First-principles data

At the transition-state theory on HSE06-D3(BJ)//r2SCAN+rVV10 with a ωB97M-V cluster correction level, the reaction O-H* + AlMe3 → O-AlMe2* + CH4 (first ligand exchange) on Si(100)-(2×1), with one OH and one H on each dimer, and every OH on the same side of the row (1.18 nm² cell) (remark: r2SCAN+rVV10 missed its lab check on barriers) shows a log10 of the reaction rate per free site (s⁻¹) from the gas phase at 1 Torr and 400 °C of 4.5, a decadic logarithm of the unimolecular rate constant (s⁻¹) for reaction of the adsorbed complex at 100 °C of 4.5, a decadic logarithm of the unimolecular rate constant (s⁻¹) for reaction of the adsorbed complex at 200 °C of 6.6, a decadic logarithm of the unimolecular rate constant (s⁻¹) for reaction of the adsorbed complex at 300 °C of 7.9 and a decadic logarithm of the unimolecular rate constant (s⁻¹) for reaction of the adsorbed complex at 400 °C of 8.9.
According to transition-state theory on HSE06-D3(BJ)//r2SCAN+rVV10, the etch step (*O)3SiF + HCl(g) → (*O)2SiClF + *OH (HCl breaking the Si-O back bond) on SiO2(101) (α-cristobalite) with a surface hydroxyl density of 4.9 nm⁻² in the form of single silanols (simulation cell with a 1.63 nm² cross-section parallel to the surface) (remark: r2SCAN+rVV10 missed its lab check on barriers) has a log10 of the reaction rate per free site (s⁻¹) from the gas at 1 Torr and 25 °C of -17.5, a log10 of the reaction rate per free site (s⁻¹) from the gas at 1 Torr and 250 °C of -9.1, a log10 of the reaction rate per free site (s⁻¹) from the gas at 1 Torr and 600 °C of -4.5, a common logarithm of the elementary-step rate constant in s⁻¹ at 25 °C, referenced to the adsorbed state of -15.4, a common logarithm of the elementary-step rate constant in s⁻¹ at 250 °C, referenced to the adsorbed state of -3.7 and a common logarithm of the elementary-step rate constant in s⁻¹ at 600 °C, referenced to the adsorbed state of 2.5.